Calculated properties

crystal	symmetry	method	remark	result
rhombohedral Sn3MgSe4	R-3m	r²SCAN+rVV10	-	absorption of a small sphere in water (400 to 700 nm) 7.6 μm²/μm³; absorption of a small sphere in water (700 to 1350 nm) 1.1 μm²/μm³
triclinic Ti3Sc4O12	P1	r²SCAN	-	bulk over shear modulus 2.14; longitudinal sound speed 8.35 km/s; transverse sound speed 4.48 km/s; mean sound speed 5.00 km/s; Debye temperature 676 K; minimum lattice thermal conductivity 2.0 W/(m K)
orthorhombic CuRh2Mg3YGd2	Amm2	r²SCAN	-	electrons per atom (filled shells, Rh 4d) 8.6; band centre from the Fermi level (filled shells, Rh 4d) -2.32 eV; electrons per atom (filled shells, Cu 3d) 9.8; band centre from the Fermi level (filled shells, Cu 3d) -3.31 eV
Sc2Zr2Zn	I4/mmm	r²SCAN	-	nearest neighbours (Sc–Zn) 2.91 Å; nearest neighbours (Zr–Zr) 3.21 Å
hexagonal AgPdLa	P-62m	r²SCAN	-	unscreened plasma energy of free electrons 3.68 eV; lowest plasmon 10.51 eV; plasmonic quality −ε1/ε2 at 633 nm 0.30; sunlight absorbed by an opaque piece 43 %; daylight through a 10 nm film 39 %; width of hyperbolic range 0.00 eV
Gd3Fe4CmO12	Pm	r²SCAN+U	-	mean electron mass 6.20 m_e
tetragonal SnAu2Ca5	I4/mcm	r²SCAN	-	interband ε2 (3 eV) 5.2; interband ε2 (5 eV) 5.5
TiV2C2	R-3m	r²SCAN	-	elastic constant (C11) 466 GPa; elastic constant (C12) 122 GPa; elastic constant (C13) 121 GPa; elastic constant (C33) 476 GPa; elastic constant (C44) 104 GPa; elastic constant (C14) -24.1 GPa
orthorhombic AuPt3Ca4	Pmm2	r²SCAN	-	interband ε2 (3 eV) 11; interband ε2 (5 eV) 5.3
monoclinic PaIn2BaBr8	P2/m	r²SCAN+rVV10	-	mean electron mass 16.00 m_e
Sc5Ni4Ag	P4/mmm	r²SCAN	metallic, and in good metals electrons carry most of the heat	bulk over shear modulus 2.61; longitudinal sound speed 5.34 km/s; transverse sound speed 2.69 km/s; mean sound speed 3.01 km/s; Debye temperature 353 K; minimum lattice thermal conductivity 0.92 W/(m K)
monoclinic YSr2LiTe4	P2/m	r²SCAN+rVV10	-	nearest neighbours (Li–Te) 3.07 Å; nearest neighbours (Y–Te) 3.07 Å; nearest neighbours (Sr–Te) 3.29 Å